Within PET-OMAD-S (machine-learned potential), rhombohedral Hf-W-Ga compound Hf$_{2}$WGa$_{3}$ in R$\bar{3}$m is found to have a G$_{Hill}$ of 80.70 GPa, a Hill Young's modulus E$_{H}$ of 204.2 GPa, a c$_{11}$ of 234.3 GPa, a c$_{12}$ of 96.71 GPa, a c$_{13}$ of 94.53 GPa and a c$_{33}$ of 264.2 GPa. double perovskite Ba$_{2}$NbO$_{6}$Sc in Fm$\bar{3}$m was studied in MACE-MPA-0 (machine-learned potential), where its volume per atom equals 14.4 Å³ per atom.